Computed values

r²SCAN+rVV10 gives MoOCl4/Si(111):H, with each top-layer Si bonded to a single H (non-dissociative adsorption, θ = 0.87 nm⁻²) (remark: the gap nearly closes, so it's sensitive to the cell and method) a closest-contact distance between adsorbate Mo and surface H atoms not bonded to each other of 2.72 angstrom, a largest change in Mo-Cl bond length on adsorption of 0.027 angstrom and a largest change in Mo-O bond length on adsorption of -0.003 angstrom.